First-principles data

Within PET-OMat-S (machine-learned potential), RuSi2 (space group I4/mcm) is found to have a lowest optical phonon at the zone centre (negative if imaginary) of -104.5 cm⁻¹.

ZrNb3C3 (space group R3m) (pressurized to 4.5 GPa) was studied in PET-OMat-S (machine-learned potential), where its lowest optical phonon at the zone centre (negative if imaginary) equals 87.85 cm⁻¹.

Within DFT (PBEsol), TiNbNi2Zn2 (space group P-3m1) (at 10 GPa) is found to have a lowest optical phonon at the zone centre (negative if imaginary) of 107.3 cm⁻¹.

MgCu3B (space group Pm-3m) was studied in DFT-LDA, where its lowest optical phonon at the zone centre (negative if imaginary) equals -31.06 cm⁻¹.

Within r2SCAN meta-GGA, In2Al2NP3 (space group P3m1) is found to have a lowest optical phonon at the zone centre (negative if imaginary) of 61.85 cm⁻¹.

CaSc2SnO6 (space group R3) was studied in MACE-MPA-0 (machine-learned potential), where its lowest optical phonon at the zone centre (negative if imaginary) equals 164.4 cm⁻¹.

Within PET-MAD-S 1.6+D3(BJ) (machine-learned potential), CsAuS2 (space group P4/mbm) is found to have a lowest optical phonon at the zone centre (negative if imaginary) of 24.22 cm⁻¹, a mean lattice thermal conductivity at 300 K of 4.592 W/(m K), a lattice thermal conductivity across the c axis at 300 K of 1.381 W/(m K), a lattice thermal conductivity along the c axis at 300 K of 11.01 W/(m K) and a mean lattice thermal conductivity at 300 K with a single isotope of each element of 4.605 W/(m K).

MgNb2B6 (space group P6/mmm) was studied in DFT (PBEsol), where its lowest optical phonon at the zone centre (negative if imaginary) equals 243.6 cm⁻¹, its resistivity from phonons at 300 K (in the basal plane) equals 9.348 μΩ cm, its resistivity from phonons at 300 K (along c) equals 22.65 μΩ cm, its electron-phonon coupling constant λ equals 0.281 and its electrons' mean free path at 300 K equals 15.09 nm.

CsSnGaF6 (space group P1) (uniaxially strained by -3.6% along [001], zero transverse strain) was studied in CAM-B3LYP (remark: doubtful: this method may have relaxed the cell to another structure than the given one), where its lowest optical phonon at the zone centre (negative if imaginary) equals 21.82 cm⁻¹.

FeMnNi (space group I4mm) (same cell size and shape as FePdNi) was studied in DFT (PBEsol), where its lowest optical phonon at the zone centre (negative if imaginary) equals 172.1 cm⁻¹.

Within LC-ωPBE, CdBeZn2S4 (space group P3m1) is found to have a lowest optical phonon at the zone centre (negative if imaginary) of 47.25 cm⁻¹.

ScAlN2 (space group P3m1) (ε_[11-20] = -2.25%, uniaxial) was studied in r2SCAN meta-GGA, where its lowest optical phonon at the zone centre (negative if imaginary) equals 199.6 cm⁻¹, its mean lattice thermal conductivity at 300 K equals 74.50 W/(m K), its lattice thermal conductivity across the c axis at 300 K equals 83.19 W/(m K), its lattice thermal conductivity along the c axis at 300 K equals 57.10 W/(m K) and its mean lattice thermal conductivity at 300 K with a single isotope of each element equals 74.53 W/(m K).

Within GAM, SnPbGe3Si3 (space group Pm) ((001) in-plane biaxial strain of +1.6%) is found to have a lowest optical phonon at the zone centre (negative if imaginary) of 49.60 cm⁻¹.

Within PET-MAD-S 1.6 (machine-learned potential), Hg3S2Se (space group Imm2) is found to have a lowest optical phonon at the zone centre (negative if imaginary) of 22.36 cm⁻¹.

Sr3AlO (space group Pm-3m) (same cell size and shape as Sr3InO) was studied in HSE06 hybrid DFT, where its lowest optical phonon at the zone centre (negative if imaginary) equals 85.05 cm⁻¹.

KIrSe2 (space group P-3m1) was studied in DFT (PBEsol), where its lowest optical phonon at the zone centre (negative if imaginary) equals 95.99 cm⁻¹.